DFT results

- MgCu₂P₂O₈ (P1): DFT-LDA (remark: doubtful: the run may have ended in a false, metastable or unconverged electronic or spin state) max. atomic spin moment m_s 0.000 μB
- SrAgBiSe₃(0 1 0) surface (P2₁/m), 8.4 Å film: r2SCAN meta-GGA E_vac − E_VBM 5.37 eV
- Hf₅ZrC₄N₂ (C2/m): DFT (PBEsol) mean atomic volume 12.0 Å^3/atom
- chalcopyrite AgGaSe₂, Hg_Ag, 25% Hg: r2SCAN meta-GGA a-axis lattice constant 6.108 angstrom, unit-cell parameter c 11.02 angstrom, average distance from the dopant site to its 4 nearest neighbors 2.782 angstrom, volumetric strain based on volume per atom 3.338 %